* triclinic Cu13Au2 (space group P-1), gold-site silver (Ag_{Au}), 1 in every 4 substituted: SevenNet-l3i5 (machine-learned potential) substitution energy 0.41 eV
* tetragonal Sc7YN8 (space group P4/mmm), nitrogen-site carbon (C_{N}) (site 3 of 5), x_C = 6.25%: DFT-LDA (remark: doubtful) net magnetic moment of the simulation cell (spin only) 0.152 Bohr magnetons, largest on-site spin moment 0.030 Bohr magnetons
* Pd3NiGe4 (space group Pm), As substituting for Ge (next to 2 Ge, 2 Ni and 4 Pd), 1 in 16: MACE-MPA-0 (machine-learned potential) substitution energy 0.17 eV
* monoclinic zirconium trisulphide (space group P2_1/m), sulfur-site iron (Fe_{S}) (site 1 of 3), x_Fe = 8.33%: r²SCAN+rVV10 a-axis length 5.113 Å, b-axis lattice constant 3.662 Å, c lattice constant 8.997 Å, average nearest-neighbor distance at the doped site 2.240 Å, relative change in mean atomic volume -0.305 %
* orthorhombic ordered Pb2SnSTe1.5Se0.5 (space group Amm2): DFT (PBEsol) (remark: doubtful: the gap is so narrow that the bands may be inverted) average electron effective mass 0.28 m0
* rhombohedral Cu3Ni3Ti2 (space group R32), (10-10)-oriented surface, 7.8 Å thick film: r2SCAN meta-GGA mean nearest-neighbor separation 2.385 Å, vertical distance between the film's topmost and bottommost nuclei 6.408 Å, min. internuclear distance 2.336 Å
* tetragonal MoLa2O6 (space group I4_1/acd), molybdenum-site iron (Fe_{Mo}), 1 in every 4 substituted: DFT (PBEsol) a-axis length 5.756 Å, c lattice constant 31.50 Å, average distance from the dopant site to its 4 nearest neighbors 1.668 Å, relative change in mean atomic volume -0.629 %
* trigonal InGeTe3 (space group P-31m), sheet, number of layers: 1: HSE06+D3(BJ) ionization potential 5.70 eV
* tetragonal RhCaP (space group I4_1md), (100)-oriented surface, 8.2 Å thick film: DFT (PBEsol) N(E) within ~0.2 eV of E_F 0.513 states/eV per atom
* CsK2Cl3 (space group Immm): r²SCAN+SOC (remark: doubtful: it includes the strain energy of another functional's geometry) heat of formation -2.22 eV/atom
* B2 ruthenium monoaluminide (space group Pm-3m), ruthenium-site bismuth (Bi_{Ru}), 1 in every 16 substituted: optB88-vdW (remark: doubtful: it includes the strain energy of another functional's geometry) substitution energy 2.75 eV
* Co4Ga (space group I4/m): MACE-MPA-0 (machine-learned potential) stiffness matrix element C44 112.0 GPa, highest zone-center phonon frequency of the computed cell 210.2 cm^-1, Poisson's ratio (Voigt–Reuss–Hill average) 0.321, longitudinal wave velocity of the polycrystalline aggregate 5.468 km/s, aggregate shear-wave velocity V_S 2.810 km/s, Debye temperature from elastic constants 415.6 K